First-principles data

* Ru substituting for Si at the (131) twin boundary in C54 TiSi₂, solute loading 2.74 atoms nm⁻², a the shortest axis, c the longest: r2SCAN + Landauer transport (remark: this method missed its lab check on pure metals' clean boundaries; the solute changed the boundary's structure; may not be converged) additional specific resistance due to the solute 0.080 fΩ m², ASR (area-specific resistance) 2.03 fΩ m², mean electron reflection probability 55.8 %, Landauer conductance per unit area 0.2757 ×10¹⁵ S/m²
* fluorite CoSi₂ Σ9 (221)[11̄0] symmetric tilt grain boundary with Ti replacing Co, 0.79 solute atoms/nm²: LAK + Landauer transport (remark: the same calculation in r2SCAN missed its lab check on pure metals' clean boundaries; may not be converged) additional specific resistance due to the solute 0.38 fΩ m², ASR (area-specific resistance) 2.43 fΩ m², mean electron reflection probability 66.2 %, Landauer conductance per unit area 0.2722 ×10¹⁵ S/m²
* H at the Σ9 (114)[1-10] symmetric tilt grain boundary in fcc Ir, interstitial, 0.8 solute atoms per nm²: r2SCAN + Landauer transport (remark: this method missed its lab check on pure metals' clean boundaries; a lower structure may exist; may not be converged) additional specific resistance due to the solute -0.017 fΩ m², ASR (area-specific resistance) 0.533 fΩ m², mean electron reflection probability 52.1 %, Landauer conductance per unit area 0.9783 ×10¹⁵ S/m²
* Sn at the Σ17 [001] (530) STGB in Mo (bcc), substitutional solute on the Mo site, 1.15 atoms nm⁻²: r2SCAN + Landauer transport (remark: this method missed its lab check on pure metals' clean boundaries; may not be converged) additional specific resistance due to the solute 0.053 fΩ m², ASR (area-specific resistance) 0.914 fΩ m², mean electron reflection probability 52.2 %, Landauer conductance per unit area 0.5717 ×10¹⁵ S/m²
* Ni substituting for Sc at the Σ5 (310)[001] symmetric tilt grain boundary in L12 Al3Sc, 0.95 solute atoms per nm²: r2SCAN + Landauer transport (remark: this method missed its lab check on pure metals' clean boundaries; may not be converged) additional specific resistance due to the solute 0.3 fΩ m², ASR (area-specific resistance) 2.09 fΩ m², mean electron reflection probability 54.8 %, Landauer conductance per unit area 0.2619 ×10¹⁵ S/m²
* bcc W Σ5 (310)[001] symmetrical tilt grain boundary containing C, interstitial occupancy, solute areal density of 6.3×10¹⁴ cm⁻²: LAK + Landauer transport (remark: the same calculation in r2SCAN missed its lab check on pure metals' clean boundaries; the solute changed the boundary's structure; may not be converged) additional specific resistance due to the solute 1.12 fΩ m², ASR (area-specific resistance) 2.40 fΩ m², mean electron reflection probability 64.8 %, Landauer conductance per unit area 0.2695 ×10¹⁵ S/m²
* Ni at the (202̄1)[12̄10] symmetric tilt boundary in hexagonal close-packed Ru, substitutional solute on the Ru site, 1.39 atoms nm⁻²: r2SCAN + Landauer transport (remark: this method missed its lab check on pure metals' clean boundaries; may not be converged) additional specific resistance due to the solute 0.031 fΩ m², ASR (area-specific resistance) 0.497 fΩ m², mean electron reflection probability 42.8 %, Landauer conductance per unit area 0.8605 ×10¹⁵ S/m²
* Σ5 (210)[001] symmetric tilt GB in CsCl-type RuAl with Ti on Ru sites, 2.51 solute atoms/nm²: PBEsol + Landauer transport (remark: the same calculation in r2SCAN missed its lab check on pure metals' clean boundaries; the solute changed the boundary's structure; may not be converged) additional specific resistance due to the solute 0.85 fΩ m², ASR (area-specific resistance) 2.55 fΩ m², mean electron reflection probability 77.4 %, Landauer conductance per unit area 0.3031 ×10¹⁵ S/m²